DFT-r2SCAN gives RhCo₃Ni₂Ga₆ in I4/mmm (-3% biaxial strain parallel to (110)) a unit-cell parameter a of 4.126 Å, a c-axis length of 16.94 Å, a density ρ of 9.415 g/cm3, an average nearest-neighbour interatomic distance of 2.492 Å, a minimum first-shell coordination distance d_min of Co of 2.488 Å and a longest Co–X distance (X = first-shell neighbor) of 2.524 Å.
DFT-r2SCAN gives HfCoSi in Pnma (+1.2% biaxial strain parallel to (001)) a unit-cell parameter a of 6.437 Å, a b lattice parameter of 3.857 Å, a c-axis length of 6.944 Å, a density ρ of 10.23 g/cm3, an average nearest-neighbour interatomic distance of 2.449 Å and a minimum first-shell coordination distance d_min of Hf of 2.697 Å.
DFT-r2SCAN predicts that Hf₃TiBi₂As₂ in P3m1 has a unit-cell parameter a of 3.902 Å, a c-axis length of 13.22 Å, a density ρ of 10.96 g/cm3 and an average nearest-neighbour interatomic distance of 2.707 Å.
DFT-r2SCAN gives LuPd₃Au in P1 a unit-cell parameter a of 4.108 Å, a b lattice parameter of 4.958 Å, a c-axis length of 5.024 Å, a density ρ of 13.50 g/cm3 and an average nearest-neighbour interatomic distance of 2.815 Å.
DFT-r2SCAN gives TiNiCu₄Al₂ in Pmmm (+1% biaxial strain parallel to (010)) a unit-cell parameter a of 3.498 Å, a b lattice parameter of 5.276 Å, a c-axis length of 5.559 Å, a density ρ of 6.712 g/cm3, an average nearest-neighbour interatomic distance of 2.576 Å and a minimum first-shell coordination distance d_min of Cu of 2.557 Å.
DFT-HSE06 gives Lu₂Cu₂SrPbS₆ in Amm2 (-1.5% uniaxial strain parallel to [100]) a unit-cell parameter a of 9.904 Å, a b lattice parameter of 3.903 Å, a c-axis length of 13.04 Å, a density ρ of 6.350 g/cm3, an average nearest-neighbour interatomic distance of 2.499 Å and a minimum first-shell coordination distance d_min of Sr of 2.974 Å.
DFT-HSE06 predicts that BaTaNO₂ in Imma has a unit-cell parameter a of 5.795 Å, a b lattice parameter of 8.143 Å, a c-axis length of 5.823 Å, a density ρ of 8.806 g/cm3 and an average nearest-neighbour interatomic distance of 2.204 Å.
DFT-r2SCAN gives PbMgSSe in R3m a unit-cell parameter a of 4.005 Å, a c-axis length of 80.85 Å, a density ρ of 6.077 g/cm3, an average nearest-neighbour interatomic distance of 2.808 Å, a minimum first-shell coordination distance d_min of Pb of 2.922 Å and a longest Pb–X distance (X = first-shell neighbor) of 3.038 Å.